Simulation summary

alpha-magnesium metal, -3.6% strain along [11-20], no Poisson relaxation by WC => density of electronic states g(E) within roughly 0.2 eV on either side of the Fermi level 0.395 states/eV per atom, mean Fermi velocity ⟨vF⟩ 9.291 10⁵ m/s, orientationally averaged unscreened plasma frequency 7.758 eV, orientationally averaged ρλ figure of merit 9.565 10⁻¹⁶ Ω m², uniaxial normal stress (compression negative) -2.820 GPa
HgZnCuBO4 (I-4) by DFT (r2SCAN) => density of electronic states g(E) within roughly 0.2 eV on either side of the Fermi level 0.358 states/eV per atom, DOS spin polarization near EF -84.98 %, largest single-site spin moment (m_max) 0.117 Bohr magnetons
Ir2TaZr5 (P-4m2), in the Ti5TaIr2 lattice by DFT (r2SCAN) => density of electronic states g(E) within roughly 0.2 eV on either side of the Fermi level 0.832 states/eV per atom
CuAgNiCo (Pmm2) by hybrid DFT (HSE06) => density of electronic states g(E) within roughly 0.2 eV on either side of the Fermi level 0.279 states/eV per atom, DOS spin polarization near EF -24.72 %, largest single-site spin moment (m_max) 2.279 Bohr magnetons